Computed values

[PBE] L12 LaPd3 (Pm-3m): bulk modulus = 109 GPa
[r²SCAN] AgFeC2O6 (R-3), -3% uniaxial strain along [0001], other dimensions held (remark: not the ground state): magnetic moment = 0.50 μB/atom
[MACE-MPA-0 (machine-learned potential)] Ru2NiGe2Si (P3m1): bulk modulus = 201 GPa
[PBE] intermetallic NaPb (Pm-3m): formation energy from the elements = -0.14 eV/atom; vs experimental value: NaPb (I41/acd): formation enthalpy = -11 kcal/mol, or -0.239 eV/atom (298 K)
[PET-OMAD-S (machine-learned potential)] Ta2WMo2C5 (tantalum tungsten molybdenum carbide) (P3m1): bulk modulus = 310 GPa
[MACE-MPA-0 (machine-learned potential)] Al2AsSb (P-4m2) (remark: without LO-TO splitting): ω_max(Γ) = 310 cm⁻¹
[LDA] Si2CGe (I-42d), +2% biaxial strain in the (001) plane: energy relative to the unstrained structure = 8.683 meV/atom, average in-plane stress (σ_xx + σ_yy)/2 (tensile > 0) = 4.686 GPa
[PBE] MgCdZn2O4 (R3m), -1.5% biaxial strain in the (0001) plane: average electron effective mass = 0.16 m_e